Computed values

| Compound | Space group | Functional | Result |
|---|---|---|---|
| PdMn2O6 | C2/m | r²SCAN+U+rVV10 | largest spin moment within a sphere 2.71 μB |
| Cr3WV4 | Pmmm | r²SCAN | electrons per atom (filled shells, V 3d) 3.9; band centre from the Fermi level (filled shells, V 3d) -1.63 eV; electrons per atom (filled shells, W 5d) 5.1; band centre from the Fermi level (filled shells, W 5d) -2.31 eV; electrons per atom (filled shells, Cr 3d) 5.2; band centre from the Fermi level (filled shells, Cr 3d) -1.62 eV |
| Al2MgB28 | P1 | r²SCAN | bulk modulus 196 GPa |
| Ho2Al | Pnma | r²SCAN | states at the Fermi level 0.73 per eV per atom |